amorphous In-Ga-Zn oxide (In:Ga:Zn = 4:1:1), O atom (neighbours Ga at 1.95 Å (which has 5 O), In at 2.14 Å (5 O), In at 2.16 Å (6 O), In at 2.20 Å (6 O)), defect-free, quenched sample 5, 1 eV broadening, energy scale calibrated to ZnO's measured peak by LAK with a full core hole on r²SCAN geometries (remark: such values missed their lab check; a learned potential made the glass) => photon energy at which the O K-edge absorption cross section first reaches 0.25 Mb 532.22 eV, intensity-weighted mean energy of the O K-edge absorption (528–548 eV) 538.67 eV, O K-edge XAS peak position (1st of 2 peaks) 534.0 eV, position of the 2nd of 2 oxygen K-edge absorption peaks 539.5 eV
amorphous In-Ga-Zn-O (In:Ga:Zn = 3:1:2), O atom (neighbours In at 2.09 Å (which has 5 O), In at 2.15 Å (7 O), Zn at 2.17 Å (5 O), In at 2.18 Å (5 O)), quenched structure 7, no defects, broadening of 1 eV, energy axis shifted so the ZnO peak matches experiment by r²SCAN with a full core hole (remark: such values missed their lab check; a learned potential made the glass) => photon energy at which the O K-edge absorption cross section first reaches 0.25 Mb 531.70 eV, intensity-weighted mean energy of the O K-edge absorption (528–548 eV) 538.18 eV, O K-edge XAS peak position (1st of 2 peaks) 533.3 eV, position of the 2nd of 2 oxygen K-edge absorption peaks 538.4 eV
amorphous gallium-zinc oxide (2:1 Ga:Zn), O atom (neighbours Ga at 1.84 Å (which has 4 O), Ga at 1.85 Å (5 O), Zn at 2.09 Å (4 O)), quenched structure 4, no defects, broadening of 1 eV, energy axis shifted so the ZnO peak matches experiment by r²SCAN with a full core hole (remark: such values missed their lab check; a learned potential made the glass) => photon energy at which the O K-edge absorption cross section first reaches 0.25 Mb 532.46 eV, intensity-weighted mean energy of the O K-edge absorption (528–548 eV) 538.74 eV, O K-edge XAS peak position (1st of 3 peaks) 535.2 eV, position of the 2nd of 3 oxygen K-edge absorption peaks 539.4 eV, energy of the 3rd of 3 absorption maxima at the oxygen K edge 545.5 eV
amorphous indium-zinc oxide (1:1 In:Zn), O atom (neighbours In at 2.03 Å (which has 4 O), In at 2.23 Å (5 O), In at 2.30 Å (6 O), In at 2.32 Å (6 O)), quenched structure 6, no defects, broadening of 1 eV, energy axis shifted so the ZnO peak matches experiment by r²SCAN with half a core hole (remark: such values missed their lab check; a learned potential made the glass) => photon energy at which the O K-edge absorption cross section first reaches 0.25 Mb 530.44 eV, intensity-weighted mean energy of the O K-edge absorption (528–548 eV) 538.31 eV, O K-edge XAS peak position (1st of 5 peaks) 532.5 eV, position of the 2nd of 5 oxygen K-edge absorption peaks 534.2 eV, energy of the 3rd of 5 absorption maxima at the oxygen K edge 537.4 eV, O K-edge NEXAFS peak position (4th of 5) 539.9 eV
amorphous In-Ga-Zn-O (In:Ga:Zn = 4:2:3), O atom (neighbours Zn at 1.86 Å (which has 4 O), In at 2.04 Å (6 O), In at 2.05 Å (5 O)), quenched structure 6, no defects, broadening of 1 eV, energy axis shifted so the ZnO peak matches experiment by LAK with a full core hole on r²SCAN geometries (remark: such values missed their lab check; a learned potential made the glass) => photon energy at which the O K-edge absorption cross section first reaches 0.25 Mb 531.67 eV, intensity-weighted mean energy of the O K-edge absorption (528–548 eV) 538.25 eV, O K-edge XAS peak position (1st of 4 peaks) 533.8 eV, position of the 2nd of 4 oxygen K-edge absorption peaks 535.9 eV, energy of the 3rd of 4 absorption maxima at the oxygen K edge 538.2 eV, O K-edge NEXAFS peak position (4th of 4) 542.1 eV
amorphous gallium-zinc oxide (1:5 Ga:Zn), O atom (of those within 4 Å) whose 1s level changes most at an O vacancy (charge 0) by r²SCAN with half a core hole (remark: such values missed their lab check; a learned potential made the glass; some sites include a lasting rearrangement of the glass) => mean of 28 site-resolved O K-edge NEXAFS onsets (threshold of 0.25 Mb, spectra broadened by 1 eV and calibrated to the experimental peak of ZnO) 531.73 eV, 28-site minimum of the O K-shell photoabsorption threshold E<sub>th</sub> (0.25 Mb crossing, 1 eV smearing, calibrated to the experimental ZnO peak position) 530.86 eV, highest O K-edge XAS onset energy among 28 sites (at a cross section of 0.25 Mb, broadened by 1 eV, aligned to the experimental ZnO peak) 532.63 eV, 1σ spread in the O K-edge onset energy across 28 sites 0.45 eV, O K-edge XANES onset at 0.25 Mb (mean of the 8 sites with 1 Ga and 2 Zn nearest neighbours, broadened by 1 eV, energy scale aligned to the measured ZnO peak) 531.71 eV, O K-edge XANES onset at 0.25 Mb (mean of the 6 sites with 1 Ga and 3 Zn nearest neighbours, broadened by 1 eV, energy scale aligned to the measured ZnO peak) 532.14 eV
In<sub>2</sub>O<sub>3</sub> with an amorphous structure, O atom (neighbours In at 2.07 Å (which has 5 O), In at 2.08 Å (5 O), In at 2.22 Å (6 O)), quenched structure 7, no defects, broadening of 1 eV, energy axis shifted so the ZnO peak matches experiment by r²SCAN with half a core hole (remark: such values missed their lab check; a learned potential made the glass) => photon energy at which the O K-edge absorption cross section first reaches 0.25 Mb 530.90 eV, intensity-weighted mean energy of the O K-edge absorption (528–548 eV) 538.15 eV, O K-edge XAS peak position (1st of 2 peaks) 533.2 eV, position of the 2nd of 2 oxygen K-edge absorption peaks 537.1 eV
amorphous gallium-zinc oxide (1:1 Ga:Zn), O atom (neighbours Ga at 1.85 Å (which has 4 O), Ga at 1.91 Å (4 O), Zn at 2.11 Å (4 O); 1.55 Å from the defect) at an O vacancy (charge +2; the missing O was bonded to 2 Ga and 2 Zn; nearest metals Ga at 1.8 Å, Ga at 2.0 Å, Zn at 2.1 Å, Zn at 2.6 Å and Zn at 3.4 Å), broadening width 1 eV, energies corrected to reproduce the experimental peak in ZnO by r²SCAN with a full core hole (remark: such values missed their lab check; a learned potential made the glass) => photon energy at which the O K-edge absorption cross section first reaches 0.25 Mb 532.47 eV, intensity-weighted mean energy of the O K-edge absorption (528–548 eV) 538.37 eV, O K-edge XAS peak position (1st of 3 peaks) 534.1 eV, position of the 2nd of 3 oxygen K-edge absorption peaks 542.0 eV, energy of the 3rd of 3 absorption maxima at the oxygen K edge 546.3 eV
amorphous indium-gallium oxide (2:1 In:Ga), O atom (neighbours Ga at 1.86 Å (which has 4 O), In at 2.16 Å (6 O), In at 2.16 Å (6 O)), quench 1, defect-free, rearranged to lower energy, 1 eV broadening, energies calibrated to expt. ZnO peak by r²SCAN with half a core hole (remark: such values missed their lab check; a learned potential made the glass) => photon energy at which the O K-edge absorption cross section first reaches 0.25 Mb 531.38 eV, intensity-weighted mean energy of the O K-edge absorption (528–548 eV) 538.93 eV, O K-edge XAS peak position (1st of 5 peaks) 533.2 eV, position of the 2nd of 5 oxygen K-edge absorption peaks 536.0 eV, energy of the 3rd of 5 absorption maxima at the oxygen K edge 538.2 eV, O K-edge NEXAFS peak position (4th of 5) 543.4 eV
amorphous indium-zinc oxide (1:3 In:Zn), O atom (neighbours Zn at 1.91 Å (which has 4 O), Zn at 1.93 Å (4 O), Zn at 1.98 Å (4 O), Zn at 1.99 Å (4 O)), quenched structure 7, no defects, broadening of 1 eV, energy axis shifted so the ZnO peak matches experiment by r²SCAN with a full core hole (remark: such values missed their lab check; a learned potential made the glass) => photon energy at which the O K-edge absorption cross section first reaches 0.25 Mb 532.47 eV, intensity-weighted mean energy of the O K-edge absorption (528–548 eV) 538.78 eV, O K-edge XAS peak position (1st of 3 peaks) 535.4 eV, position of the 2nd of 3 oxygen K-edge absorption peaks 538.0 eV, energy of the 3rd of 3 absorption maxima at the oxygen K edge 545.3 eV
amorphous In-Ga-Zn oxide (In:Ga:Zn = 1:4:1), O atom (neighbours Ga at 1.83 Å (which has 4 O), Ga at 1.89 Å (4 O), In at 2.20 Å (5 O)), defect-free, quenched sample 3, 1 eV broadening, energy scale calibrated to ZnO's measured peak by LAK with a full core hole on r²SCAN geometries (remark: such values missed their lab check; a learned potential made the glass) => photon energy at which the O K-edge absorption cross section first reaches 0.25 Mb 532.46 eV, intensity-weighted mean energy of the O K-edge absorption (528–548 eV) 538.43 eV, O K-edge XAS peak position (1st of 4 peaks) 533.8 eV, position of the 2nd of 4 oxygen K-edge absorption peaks 536.3 eV, energy of the 3rd of 4 absorption maxima at the oxygen K edge 539.3 eV, O K-edge NEXAFS peak position (4th of 4) 545.5 eV
amorphous indium-gallium oxide (1:5 In:Ga), O atom (neighbours Ga at 1.82 Å (which has 4 O), Ga at 1.88 Å (4 O), Ga at 2.04 Å (4 O); 2.3 Å from the defect) at an O vacancy (charge 0; the missing O was bonded to 3 Ga; nearest metals Ga at 1.5 Å, Ga at 1.6 Å, Ga at 2.2 Å, Ga at 3.5 Å and Ga at 3.9 Å), broadening width 1 eV, energies corrected to reproduce the experimental peak in ZnO by r²SCAN with a full core hole (remark: such values missed their lab check; a learned potential made the glass) => photon energy at which the O K-edge absorption cross section first reaches 0.25 Mb 532.47 eV, intensity-weighted mean energy of the O K-edge absorption (528–548 eV) 538.63 eV, O K-edge XAS peak position (1st of 4 peaks) 534.4 eV, position of the 2nd of 4 oxygen K-edge absorption peaks 536.1 eV, energy of the 3rd of 4 absorption maxima at the oxygen K edge 539.5 eV, O K-edge NEXAFS peak position (4th of 4) 545.2 eV
amorphous In-Ga-Zn-O (In:Ga:Zn = 3:2:1), O atom (of a hydroxyl; neighbours Zn at 1.93 Å (which has 4 O), Zn at 1.94 Å (4 O); H at 0.983 Å; 0.98 Å from the defect) at interstitial H (charge +1; as a hydroxyl; nearest metals Zn at 2.4 Å, Ga at 2.5 Å, Zn at 2.5 Å, In at 2.9 Å and In at 3.1 Å), broadening width 1 eV, energies corrected to reproduce the experimental peak in ZnO by r²SCAN with a full core hole (remark: such values missed their lab check; a learned potential made the glass) => photon energy at which the O K-edge absorption cross section first reaches 0.25 Mb 533.46 eV, intensity-weighted mean energy of the O K-edge absorption (528–548 eV) 539.51 eV, O K-edge XAS peak position (1st of 3 peaks) 538.1 eV, position of the 2nd of 3 oxygen K-edge absorption peaks 540.5 eV, energy of the 3rd of 3 absorption maxima at the oxygen K edge 543.4 eV
amorphous InGaZnO4 (cooled at 270 K/ps), O atom (of a hydroxyl; neighbours In at 2.15 Å (which has 5 O), Zn at 2.30 Å (5 O), In at 2.42 Å (5 O); H at 0.974 Å; 0.97 Å from the defect) at interstitial H (charge +1; as a hydroxyl; nearest metals Zn at 2.6 Å, In at 2.6 Å, In at 2.7 Å, Zn at 2.9 Å and Ga at 3.2 Å), 1 eV broadening, energy scale calibrated to ZnO's measured peak by r²SCAN with a full core hole (remark: such values missed their lab check; a learned potential made the glass; includes a lasting rearrangement of the glass) => photon energy at which the O K-edge absorption cross section first reaches 0.25 Mb 532.87 eV, intensity-weighted mean energy of the O K-edge absorption (528–548 eV) 539.08 eV, O K-edge absorption peak energy (single peak) 536.5 eV
amorphous In-Ga-Zn-O (In:Ga:Zn = 1:3:2), O atom (neighbours Zn at 1.89 Å (which has 3 O), Zn at 1.96 Å (4 O), Zn at 2.00 Å (4 O), Zn at 2.10 Å (4 O); 2.46 Å from the defect) at an O vacancy (charge +2; the missing O was bonded to 1 In, 1 Ga and 2 Zn; nearest metals Ga at 1.9 Å, Zn at 2.3 Å, Zn at 2.3 Å, In at 2.8 Å and Zn at 3.4 Å), broadening width 1 eV, energies corrected to reproduce the experimental peak in ZnO by LAK with a full core hole on r²SCAN geometries (remark: such values missed their lab check; a learned potential made the glass) => photon energy at which the O K-edge absorption cross section first reaches 0.25 Mb 531.87 eV, intensity-weighted mean energy of the O K-edge absorption (528–548 eV) 538.54 eV, O K-edge XAS peak position (1st of 3 peaks) 533.5 eV, position of the 2nd of 3 oxygen K-edge absorption peaks 536.2 eV, energy of the 3rd of 3 absorption maxima at the oxygen K edge 546.8 eV
amorphous In-Ga-Zn-O (In:Ga:Zn = 1:3:6), O atom (of those within 4 Å) whose 1s level changes most at an O vacancy (charge 0) by r²SCAN with a full core hole (remark: such values missed their lab check; a learned potential made the glass; some sites may ionize in a larger cell; some sites include a lasting rearrangement of the glass) => mean of 33 site-resolved O K-edge NEXAFS onsets (threshold of 0.25 Mb, spectra broadened by 1 eV and calibrated to the experimental peak of ZnO) 531.91 eV, 33-site minimum of the O K-shell photoabsorption threshold E<sub>th</sub> (0.25 Mb crossing, 1 eV smearing, calibrated to the experimental ZnO peak position) 530.66 eV, highest O K-edge XAS onset energy among 33 sites (at a cross section of 0.25 Mb, broadened by 1 eV, aligned to the experimental ZnO peak) 532.98 eV, 1σ spread in the O K-edge onset energy across 33 sites 0.53 eV, O K-edge XANES onset at 0.25 Mb (mean of the 3 sites with 1 Ga and 2 Zn nearest neighbours, broadened by 1 eV, energy scale aligned to the measured ZnO peak) 532.09 eV